Relaxed structures from a DFT study of S substituting for Mo at the coincidence interface of tetragonal MoSi2(110) with O-terminated α-quartz SiO2(0001)

They can include metastable forms and reference structures, such as a clean host or a free molecule. Learned potentials proposed many of the starting structures, and made any amorphous part.

A periodic cell (Mo46O84SSi129), relaxed in r2SCAN with the first 48 atoms held:
260
Lattice="13.5521 0 0 6.7438 11.755 0 -0.2335 0.089 22.9267" pbc="T T T"
Si 16.516 5.208 0.252
Si 14.206 8.975 0.281
Si 16.353 10.419 0.336
Si 7.395 2.476 0.444
Si 11.933 5.32 0.374
Si 7.378 5.059 0.493
Si 9.69 6.48 0.521
Si 7.354 10.395 0.459
Si 11.919 10.469 0.474
Mo 9.691 11.632 0.635
Si 2.939 2.711 0.666
Mo 9.672 3.852 0.741
Mo 14.16 3.919 0.703
Mo 7.372 7.801 0.739
Mo 16.52 7.82 0.676
Mo 18.681 11.581 0.721
Si 5.207 1.284 0.845
Mo 5.17 3.839 0.82
Si 14.221 6.475 0.783
Mo 11.906 7.844 0.814
Mo 14.148 11.671 0.774
Si 9.551 1.259 0.918
Si 5.196 6.381 0.853
Si 9.777 9.135 0.862
Si 18.684 9.075 0.961
Si 13.561 1.619 1.105
Si 11.735 5.017 20.385
Si 16.52 6.663 20.63
Si 7.005 3.799 20.745
Si 12.997 10.16 20.708
Si 10.858 0.272 20.845
Si 2.146 1.629 20.866
O 11.549 3.495 20.899
Si 7.978 8.313 20.953
O 2.802 5.294 21.49
O 13.618 8.91 21.526
O 2.365 0.235 21.636
O 16.378 7.924 21.607
O 7.434 2.557 21.688
O 6.739 5.064 21.739
O 11.591 6.006 21.662
O 17.234 10.795 21.851
O 12.468 11.173 21.883
O 11.331 1.356 22
O 8.478 7.139 22.009
O 7.2 9.367 21.969
O 1.94 2.75 22.056
Si 11.523 3.014 22.494
Si 4.029 0.567 2.94
Mo 1.799 1.889 2.881
Si 8.574 3.209 2.909
Si 13.047 3.311 2.926
Si 6.303 4.486 2.929
Si 10.806 4.507 2.856
Si 15.31 4.533 2.895
Mo 8.555 5.831 2.938
Si 10.819 7.132 2.941
Si 15.353 7.149 2.918
Si 8.514 8.414 2.937
Si 13.058 8.456 2.912
Si 8.549 11.038 2.89
Si 13.068 11.024 2.901
Si 17.548 11.038 2.888
Si 8.533 0.556 3.003
Mo 6.289 1.896 3.006
Mo 10.834 1.878 2.981
Si 4.047 3.234 2.964
Mo 4.034 5.836 3.008
Mo 13.073 5.844 2.959
Si 6.309 7.118 2.979
Si 17.534 8.423 3.018
Mo 6.298 9.73 3.011
Mo 10.784 9.747 3.017
Mo 15.325 9.73 2.997
Si 13.073 0.474 3.064
Si 0.666 1.263 5.208
Si 5.183 1.253 5.183
Si 9.715 1.264 5.2
Si 2.891 2.553 5.187
Si 7.434 2.561 5.219
Si 11.941 2.564 5.215
Mo 5.166 3.864 5.22
Mo 9.694 3.863 5.206
Mo 14.201 3.853 5.189
Si 7.441 5.173 5.199
Si 11.944 5.175 5.214
Si 16.451 5.175 5.225
Si 5.152 6.47 5.218
Si 9.662 6.458 5.186
Si 14.181 6.474 5.186
Mo 7.418 7.768 5.233
Mo 11.933 7.772 5.213
Mo 16.451 7.776 5.246
Si 5.16 9.088 5.225
Si 9.674 9.084 5.203
Si 14.195 9.098 5.182
Si 11.924 10.386 5.22
Si 16.433 10.384 5.203
Mo 9.646 11.717 5.198
Mo 14.176 11.709 5.218
Mo 18.694 11.703 5.225
Si 7.406 10.369 5.252
Si 4.028 0.582 7.417
Si 8.565 0.62 7.446
Mo 6.286 9.741 7.435
Mo 10.792 9.729 7.449
Mo 15.283 9.779 7.435
Si 13.051 0.602 7.466
Mo 1.762 1.908 7.453
Mo 6.3 1.907 7.454
Mo 10.818 1.928 7.466
Si 4.045 3.218 7.457
Si 8.575 3.223 7.496
Si 13.066 3.211 7.528
Si 6.289 4.515 7.486
Si 10.82 4.495 7.535
Si 15.323 4.513 7.516
Mo 4.032 5.806 7.461
Mo 8.557 5.799 7.483
Mo 13.085 5.814 7.482
Si 6.277 7.146 7.544
Si 10.816 7.117 7.455
Si 15.343 7.165 7.474
Si 8.535 8.408 7.501
Si 13.061 8.437 7.47
Si 17.582 8.451 7.527
Si 8.517 11.031 7.467
Si 17.59 11.043 7.515
Si 13.037 11.057 7.48
Si 5.112 1.252 9.632
Si 2.918 2.442 9.638
Mo 5.131 3.838 9.622
Mo 9.587 11.666 9.628
Si 14.118 1.247 9.667
Si 9.747 1.296 9.687
Si 7.364 2.574 9.728
Si 7.436 5.106 9.73
Si 2.962 5.295 9.737
Si 9.703 6.458 9.693
Si 14.262 6.538 9.698
Mo 7.469 7.69 9.749
Mo 11.982 7.762 9.673
Mo 16.499 7.906 9.676
Si 9.735 9.051 9.748
Si 14.193 9.157 9.722
Si 7.408 10.28 9.665
Si 11.85 10.383 9.743
Si 16.317 10.47 9.673
Mo 18.657 11.693 9.735
Mo 14.109 11.756 9.67
Mo 14.315 3.836 9.786
Mo 9.733 3.861 9.773
Si 12.053 5.088 9.76
Si 5.137 6.442 9.771
Mo 11.978 2.479 10.766
Si 2.136 3.958 11.846
Si 6.806 0.571 11.926
O 10.08 3.663 11.913
Si 17.056 9.152 11.93
S 18.5 10.772 11.878
Si 8.972 11.369 11.913
Si 7.682 6.718 11.981
Si 12.38 7.584 12.009
O 3.611 3.277 12.289
O 5.456 1.309 12.515
O 12.555 2.022 12.573
O 8.866 5.875 12.717
O 0.942 0.091 12.781
O 13.685 6.994 12.79
O 15.76 9.712 12.803
O 9.699 10.229 12.797
O 6.405 6.53 13.003
O 17.892 8.223 12.979
O 15.352 4.911 13.112
O 7.736 0.305 13.228
Si 9.514 4.445 13.211
O 11.404 8.13 13.183
Si 4.574 2.425 13.317
Si 13.44 1.083 13.56
Si 5.54 7.627 13.84
Si 10.485 9.292 13.837
Si 14.462 6.045 13.859
Si 15.296 10.804 13.891
O 5.641 3.394 14.042
O 8.324 3.643 14.032
O 10.733 4.818 14.224
O 3.568 1.657 14.326
O 6.638 8.726 14.35
O 14.46 1.978 14.475
O 12.484 0.264 14.583
O 11.499 10.268 14.622
O 15.526 6.921 14.701
O 9.347 8.548 14.696
O 16.575 11.404 14.654
O 13.332 5.32 14.751
O 14.21 10.098 14.863
Si 6.983 3.561 14.962
O 4.741 6.952 15.07
Si 2.29 1.893 15.316
Si 11.838 5.13 15.361
Si 7.89 8.698 15.388
Si 17.903 11.805 15.48
Si 12.784 10.233 15.612
Si 16.8 7.043 15.704
O 6.797 4.929 15.8
O 7.028 2.301 15.994
O 2.479 3.329 16.009
O 11.452 6.509 16.131
O 10.829 1.443 16.229
O 7.907 10.06 16.234
O 7.707 7.406 16.309
O 2.299 0.687 16.397
O 11.914 3.884 16.387
O 12.733 11.621 16.421
O 16.635 8.455 16.479
O 12.618 8.927 16.529
O 18.189 10.617 16.549
O 3.234 5.798 16.709
Si 7.293 5.982 16.918
Si 6.596 1.196 17.104
Si 11.32 2.624 17.207
Si 2.66 4.389 17.205
Si 12.007 7.594 17.201
Si 8.503 11.165 17.241
Si 17.391 9.52 17.44
O 8.639 5.366 17.561
O 14.764 4.693 17.849
O 7.944 0.758 17.899
O 10.022 3.127 18.032
O 6.114 6.273 17.987
O 13.25 6.937 17.986
O 5.427 1.756 18.082
O 10.763 8.074 18.131
O 9.705 10.527 18.136
O 12.481 2.037 18.177
O 3.729 3.803 18.244
O 7.272 11.631 18.167
O 4.925 8.71 18.338
O 16.26 10.319 18.3
Si 9.363 4.459 18.667
Si 14.176 5.883 18.778
Si 5.562 7.381 19.04
Si 15.346 11.49 18.963
Si 13.254 0.928 19.062
Si 4.56 2.71 19.07
Si 10.352 9.346 19.053
O 10.576 5.333 19.303
O 15.394 6.684 19.458
O 8.235 4.064 19.742
O 13.229 5.137 19.833
O 11.71 9.824 19.784
O 14.137 10.838 19.799
O 9.573 0.613 19.942
O 4.437 6.678 19.937
O 6.861 7.808 19.923
O 18.903 11.817 19.91
O 0.774 1.677 20.012
O 3.469 1.899 19.957
O 5.618 3.487 19.998
O 9.243 8.904 20.159

A slab (Mo46O84SSi129, net moment 1.7 μB), relaxed in r2SCAN with the first 48 atoms held:
260
Lattice="13.5521 0 0 6.7438 11.755 0 0 0 35.76" pbc="T T F"
Si 11.735 5.017 15.068
Si 16.52 6.663 15.313
Si 7.005 3.799 15.428
Si 12.997 10.16 15.391
Si 10.858 0.272 15.528
Si 2.146 1.629 15.549
O 11.549 3.495 15.582
Si 7.978 8.313 15.636
O 16.354 5.294 16.173
O 13.618 8.91 16.209
O 2.365 0.235 16.319
O 11.591 6.006 16.345
O 16.378 7.924 16.29
O 7.434 2.557 16.372
O 6.739 5.064 16.422
O 17.234 10.795 16.534
O 12.468 11.173 16.567
O 11.331 1.356 16.683
O 1.94 2.75 16.739
O 8.478 7.139 16.692
O 7.2 9.367 16.652
Si 11.523 3.014 17.177
Si 16.282 5.297 17.862
Si 13.972 9.064 17.891
Si 16.12 10.508 17.946
Si 11.7 5.409 17.984
Si 7.162 2.565 18.054
Si 7.144 5.148 18.103
Si 9.457 6.569 18.131
Si 7.121 10.484 18.069
Si 11.685 10.558 18.084
Mo 9.457 11.721 18.245
Si 2.705 2.8 18.276
Mo 13.926 4.008 18.313
Mo 7.139 7.89 18.349
Mo 16.287 7.909 18.286
Mo 18.447 11.67 18.331
Mo 7.171 0.005 18.384
Mo 4.936 3.928 18.43
Mo 9.439 3.941 18.351
Si 13.987 6.564 18.393
Mo 11.673 7.933 18.424
Si 9.317 1.348 18.528
Si 4.974 1.372 18.454
Si 4.962 6.47 18.463
Si 9.544 9.224 18.472
Si 18.451 9.164 18.571
Si 13.327 1.708 18.715
O 4.018 2.941 6.503
O 4.984 1.684 6.689
O 5.432 7.735 6.85
O 13.785 0.617 6.865
O 8.921 5.31 6.886
O 11.012 8.505 6.964
O 15.117 11.373 7.11
O 15.076 5.352 7.188
O 7.636 11.167 7.717
Si 4.435 2.479 7.995
O 8.368 6.204 8.111
O 17.598 9.543 8.065
O 11.454 7.615 8.233
O 15.636 4.369 8.335
Si 5.096 8.263 8.332
Si 9.088 4.778 8.403
O 16.238 9.175 8.431
Si 13.55 0.544 8.463
Si 10.582 8.975 8.452
Si 15.379 10.635 8.486
Si 14.604 5.573 8.723
O 5.471 3.343 8.867
O 3.419 1.703 8.967
O 8.164 3.587 8.968
O 9.081 8.888 8.965
O 12.124 0.208 9.08
O 10.518 4.705 9.111
O 6.4 8.835 9.105
O 13.124 5.208 9.181
O 11.349 10.197 9.18
O 4.349 7.209 9.313
O 14.046 10.124 9.268
O 14.309 1.579 9.436
O 16.23 11.61 9.481
O 15.198 6.77 9.617
Si 6.769 3.549 9.796
Si 7.785 8.754 9.907
Si 11.771 5.092 10.047
Si 2.241 1.773 10.06
Si 12.69 10.221 10.106
Si 10.927 0.047 10.151
Si 16.659 7.015 10.311
O 6.63 4.961 10.569
O 7.83 7.365 10.736
O 6.849 2.329 10.847
O 2.298 3.211 10.777
O 11.479 6.483 10.826
O 7.869 10.003 10.944
O 10.856 1.419 10.996
O 12.668 11.583 10.987
O 2.453 0.58 11.14
O 11.972 3.879 11.106
O 3.41 5.648 11.138
O 12.579 8.938 11.087
O 18 10.539 11.129
O 16.55 8.274 11.333
Si 7.287 6.074 11.529
Si 6.498 1.09 11.808
Si 2.719 4.364 11.816
Si 12.04 7.622 11.831
Si 11.324 2.639 11.918
Si 8.5 11.107 11.929
Si 17.297 9.471 12.123
O 8.594 5.429 12.245
O 14.878 4.825 12.499
O 7.881 0.683 12.563
O 6.132 6.499 12.577
O 13.291 7.014 12.645
O 10.001 3.185 12.687
O 3.796 3.755 12.846
O 10.803 8.07 12.796
O 7.251 11.661 12.803
O 5.36 1.56 12.873
O 12.451 2.074 12.943
O 9.649 10.469 12.882
O 16.196 10.281 13.004
O 18.443 8.818 13.08
Si 9.337 4.507 13.334
Si 14.186 5.939 13.437
Si 15.329 11.48 13.646
Si 13.248 0.925 13.744
Si 4.567 2.67 13.743
Si 5.538 7.472 13.715
Si 10.365 9.306 13.742
O 10.549 5.351 14.017
O 15.357 6.734 14.196
O 8.23 4.088 14.431
O 13.206 5.151 14.447
O 11.713 9.812 14.478
O 14.146 10.862 14.539
O 12.171 0.048 14.615
O 9.581 0.608 14.608
O 4.425 6.691 14.582
O 6.829 7.838 14.638
O 14.325 1.654 14.709
O 3.458 1.942 14.671
O 5.637 3.469 14.653
O 9.279 8.84 14.869
Mo 1.565 1.971 20.508
Si 8.337 3.29 20.508
Si 12.815 3.394 20.535
Si 6.065 4.569 20.538
Si 10.573 4.591 20.457
Si 15.077 4.618 20.506
Mo 8.319 5.916 20.544
Si 10.586 7.223 20.539
Si 15.124 7.237 20.526
Si 8.278 8.504 20.548
Si 12.83 8.549 20.516
Si 8.317 11.127 20.505
Si 12.835 11.112 20.512
Si 17.318 11.127 20.503
Si 8.298 0.643 20.618
Si 3.795 0.654 20.558
Mo 6.053 1.976 20.627
Mo 10.6 1.964 20.603
Si 3.812 3.317 20.573
Mo 3.801 5.924 20.625
Mo 12.841 5.934 20.571
Si 6.075 7.207 20.588
Si 17.303 8.513 20.629
Mo 6.064 9.821 20.629
Mo 10.552 9.837 20.638
Mo 15.095 9.82 20.625
Si 12.839 0.567 20.683
Mo 2.673 0.045 22.841
Si 4.946 1.335 22.811
Si 9.483 1.344 22.804
Si 13.991 1.353 22.832
Si 2.662 2.64 22.805
Si 7.189 2.635 22.832
Mo 4.929 3.941 22.835
Mo 9.454 3.941 22.808
Mo 13.97 3.942 22.811
Si 7.199 5.257 22.781
Si 11.717 5.261 22.787
Si 16.224 5.256 22.837
Si 9.426 6.548 22.763
Si 4.918 6.553 22.829
Si 13.955 6.564 22.777
Mo 7.182 7.853 22.849
Mo 11.704 7.867 22.823
Si 9.439 9.176 22.815
Si 13.964 9.186 22.789
Si 18.485 9.169 22.834
Si 11.697 10.481 22.844
Si 16.205 10.473 22.822
Mo 7.207 0.034 22.866
Mo 11.719 0.036 22.861
Si 11.709 2.643 22.852
Mo 16.222 7.868 22.873
Si 7.178 10.457 22.88
Si 6.02 4.582 25.046
Si 10.557 4.595 25.025
Mo 8.316 5.893 25.043
Si 10.6 7.226 25.028
Si 3.786 0.655 25.082
Si 8.32 0.708 25.11
Si 12.841 0.678 25.11
Mo 1.551 2.006 25.085
Mo 6.051 1.99 25.105
Mo 10.599 2.024 25.139
Si 3.8 3.296 25.129
Si 8.326 3.305 25.067
Si 15.084 4.61 25.106
Mo 3.792 5.89 25.088
Mo 12.848 5.918 25.06
Si 15.122 7.252 25.072
Si 8.306 8.485 25.126
Si 12.823 8.524 25.07
Mo 6.072 9.827 25.059
Mo 10.568 9.813 25.075
Mo 15.073 9.854 25.094
Si 8.295 11.114 25.122
Si 12.819 11.143 25.135
Si 17.4 11.117 25.099
Si 12.821 3.307 25.188
Si 6.064 7.229 25.154
Si 17.37 8.522 25.162
Si 16.145 10.808 27.135
Si 13.921 1.516 27.24
Si 7.108 5.139 27.176
Si 11.649 5.22 27.182
Si 9.504 6.594 27.188
Mo 7.198 0.064 27.339
Mo 11.718 0.122 27.334
Si 7.203 2.648 27.309
Mo 9.437 4.019 27.279
Si 4.903 6.609 27.349
Si 14.04 6.677 27.26
Mo 11.744 7.802 27.263
Mo 16.228 7.964 27.301
Si 13.935 9.205 27.324
Si 7.12 10.192 27.298
Mo 9.339 11.708 27.288
Si 4.876 1.187 27.352
Si 2.685 2.463 27.354
Mo 4.906 3.885 27.354
Mo 13.939 4.059 27.358
Si 16.269 5.479 27.38
Mo 7.278 7.658 27.383
Si 9.507 9.139 27.37
Si 11.624 10.401 27.379
Si 9.479 1.477 27.482
Mo 11.715 2.666 27.79
S 17.277 9.834 28.705
Si 0.489 0.015 29.002
Si 2.625 3.95 29.095
Si 8.323 5.839 29.067
Si 12.765 5.928 29.116
Si 5.92 2.152 29.201
Si 14.976 10.11 29.297

A slab (Mo46O84SSi129, net moment 1.7 μB), relaxed in r2SCAN with the first 48 atoms held:
260
Lattice="13.5521 0 0 6.7438 11.755 0 0 0 35.76" pbc="T T F"
Si 11.735 5.017 15.068
Si 16.52 6.663 15.313
Si 7.005 3.799 15.428
Si 12.997 10.16 15.391
Si 10.858 0.272 15.528
Si 2.146 1.629 15.549
O 11.549 3.495 15.582
Si 7.978 8.313 15.636
O 16.354 5.294 16.173
O 13.618 8.91 16.209
O 2.365 0.235 16.319
O 11.591 6.006 16.345
O 16.378 7.924 16.29
O 7.434 2.557 16.372
O 6.739 5.064 16.422
O 17.234 10.795 16.534
O 12.468 11.173 16.567
O 11.331 1.356 16.683
O 1.94 2.75 16.739
O 8.478 7.139 16.692
O 7.2 9.367 16.652
Si 11.523 3.014 17.177
Si 16.282 5.297 17.862
Si 13.972 9.064 17.891
Si 16.12 10.508 17.946
Si 11.7 5.409 17.984
Si 7.162 2.565 18.054
Si 7.144 5.148 18.103
Si 9.457 6.569 18.131
Si 7.121 10.484 18.069
Si 11.685 10.558 18.084
Mo 9.457 11.721 18.245
Si 2.705 2.8 18.276
Mo 13.926 4.008 18.313
Mo 7.139 7.89 18.349
Mo 16.287 7.909 18.286
Mo 18.447 11.67 18.331
Mo 7.171 0.005 18.384
Mo 4.936 3.928 18.43
Mo 9.439 3.941 18.351
Si 13.987 6.564 18.393
Mo 11.673 7.933 18.424
Si 9.317 1.348 18.528
Si 4.974 1.372 18.454
Si 4.962 6.47 18.463
Si 9.544 9.224 18.472
Si 18.451 9.164 18.571
Si 13.327 1.708 18.715
O 4.023 2.936 6.502
O 4.989 1.68 6.693
O 5.429 7.737 6.85
O 13.777 0.626 6.863
O 8.918 5.312 6.887
O 11.012 8.504 6.966
O 15.117 11.374 7.111
O 15.071 5.351 7.186
O 7.626 11.17 7.709
Si 4.435 2.476 7.997
O 8.365 6.205 8.114
O 17.596 9.545 8.068
O 11.451 7.614 8.236
O 15.632 4.367 8.331
Si 5.095 8.264 8.332
Si 9.086 4.778 8.404
O 16.237 9.176 8.43
Si 13.545 0.547 8.461
Si 10.58 8.975 8.452
Si 15.378 10.635 8.486
Si 14.601 5.572 8.722
O 5.467 3.341 8.872
O 3.416 1.7 8.966
O 8.162 3.586 8.966
O 9.078 8.891 8.962
O 12.12 0.211 9.079
O 10.516 4.705 9.111
O 6.399 8.836 9.105
O 13.122 5.209 9.182
O 11.347 10.196 9.182
O 4.348 7.21 9.314
O 14.044 10.125 9.267
O 14.307 1.577 9.437
O 16.226 11.611 9.483
O 15.198 6.769 9.615
Si 6.768 3.547 9.798
Si 7.783 8.754 9.907
Si 11.769 5.092 10.046
Si 2.24 1.771 10.06
Si 12.688 10.221 10.106
Si 10.924 0.046 10.151
Si 16.658 7.014 10.31
O 6.63 4.96 10.57
O 7.83 7.363 10.733
O 6.85 2.327 10.848
O 2.297 3.21 10.776
O 11.476 6.482 10.827
O 7.868 10 10.947
O 10.854 1.417 11
O 12.667 11.582 10.987
O 2.453 0.578 11.14
O 11.97 3.877 11.105
O 3.409 5.647 11.136
O 12.579 8.937 11.087
O 17.998 10.538 11.128
O 16.549 8.272 11.333
Si 7.287 6.074 11.529
Si 6.499 1.088 11.808
Si 2.72 4.362 11.815
Si 12.04 7.62 11.831
Si 11.323 2.638 11.919
Si 8.499 11.106 11.929
Si 17.296 9.47 12.123
O 8.595 5.43 12.245
O 14.88 4.823 12.501
O 7.882 0.681 12.562
O 6.133 6.499 12.576
O 13.292 7.011 12.642
O 10.001 3.185 12.687
O 3.8 3.753 12.842
O 10.804 8.07 12.796
O 7.25 11.662 12.802
O 5.362 1.558 12.875
O 12.451 2.075 12.944
O 9.649 10.469 12.884
O 16.197 10.279 13.006
O 18.443 8.818 13.079
Si 9.336 4.507 13.334
Si 14.187 5.937 13.437
Si 15.329 11.479 13.646
Si 13.248 0.926 13.744
Si 4.568 2.668 13.742
Si 5.538 7.471 13.715
Si 10.365 9.305 13.743
O 10.549 5.351 14.017
O 15.357 6.734 14.196
O 8.23 4.089 14.431
O 13.206 5.15 14.447
O 11.713 9.812 14.478
O 14.146 10.862 14.54
O 12.171 0.048 14.614
O 9.581 0.608 14.608
O 4.425 6.691 14.582
O 6.829 7.839 14.638
O 14.325 1.653 14.71
O 3.458 1.943 14.671
O 5.636 3.469 14.653
O 9.279 8.839 14.87
Mo 1.566 1.97 20.508
Si 8.339 3.292 20.508
Si 12.814 3.395 20.532
Si 6.066 4.568 20.539
Si 10.572 4.592 20.457
Si 15.076 4.617 20.503
Si 10.586 7.221 20.544
Si 15.121 7.236 20.521
Si 8.279 8.502 20.543
Si 12.828 8.547 20.521
Si 8.316 11.126 20.502
Si 12.837 11.111 20.514
Si 17.314 11.126 20.497
Si 8.298 0.642 20.618
Si 3.796 0.653 20.554
Mo 6.053 1.977 20.625
Mo 10.601 1.961 20.607
Si 3.815 3.317 20.573
Mo 3.803 5.922 20.623
Mo 8.319 5.919 20.557
Mo 12.839 5.933 20.572
Si 6.077 7.206 20.586
Si 17.301 8.512 20.631
Mo 6.064 9.818 20.635
Mo 10.551 9.836 20.64
Mo 15.094 9.82 20.628
Si 12.835 0.567 20.68
Mo 2.67 0.042 22.841
Si 4.952 1.334 22.803
Si 9.481 1.342 22.808
Si 13.991 1.355 22.824
Si 2.667 2.639 22.8
Si 7.193 2.633 22.827
Si 11.709 2.641 22.846
Mo 4.931 3.944 22.839
Mo 9.455 3.943 22.812
Mo 13.97 3.939 22.807
Si 7.202 5.255 22.795
Si 11.716 5.261 22.793
Si 16.221 5.25 22.832
Si 4.914 6.546 22.816
Si 9.426 6.548 22.779
Si 13.951 6.562 22.779
Mo 11.702 7.864 22.831
Si 9.442 9.171 22.815
Si 13.966 9.185 22.805
Si 18.487 9.174 22.839
Si 11.701 10.479 22.843
Si 16.197 10.47 22.821
Mo 7.207 0.034 22.864
Mo 11.728 0.02 22.866
Mo 7.176 7.869 22.864
Mo 16.216 7.858 22.865
Si 7.181 10.465 22.858
Si 10.558 4.593 25.036
Si 3.801 0.655 25.063
Si 8.328 0.691 25.131
Si 12.836 0.679 25.096
Mo 1.559 1.996 25.072
Mo 6.06 1.988 25.089
Mo 10.607 2.009 25.12
Si 3.812 3.289 25.13
Si 8.338 3.304 25.055
Si 6.039 4.571 25.085
Si 15.086 4.605 25.091
Mo 3.794 5.883 25.081
Mo 8.309 5.901 25.078
Mo 12.848 5.908 25.066
Si 6.057 7.187 25.107
Si 10.588 7.22 25.059
Si 15.107 7.239 25.086
Si 8.303 8.482 25.123
Si 12.822 8.517 25.084
Si 17.324 8.513 25.075
Mo 10.56 9.813 25.067
Mo 15.085 9.841 25.106
Si 8.309 11.125 25.108
Si 12.837 11.138 25.14
Si 17.347 11.144 25.111
Si 12.82 3.301 25.18
Mo 6.022 9.806 25.157
Si 13.939 1.526 27.222
Mo 9.471 3.98 27.247
Si 11.641 5.241 27.192
Mo 7.194 0.076 27.342
Mo 11.768 0.088 27.292
Si 4.906 1.196 27.297
Si 7.258 2.643 27.255
Mo 13.947 4.052 27.339
Si 7.147 5.169 27.279
Si 4.907 6.457 27.338
Si 9.498 6.579 27.299
Si 14.011 6.687 27.303
Mo 7.139 7.774 27.305
Mo 11.73 7.82 27.258
Mo 16.262 7.949 27.283
Si 7.334 10.265 27.311
Si 16.207 10.705 27.316
Mo 9.395 11.729 27.268
Si 9.549 1.432 27.442
Si 2.696 2.466 27.362
Mo 4.934 3.833 27.374
Si 16.253 5.465 27.378
Si 9.539 9.131 27.377
Si 13.916 9.213 27.364
Si 11.638 10.416 27.359
S 18.59 9.178 27.506
Mo 11.749 2.699 27.846
Si 0.416 0.069 28.999
Si 2.641 3.953 29.104
Si 6.022 2.076 29.154
Si 12.839 5.724 29.159
Si 8.246 5.991 29.156
Si 15.371 9.609 29.165
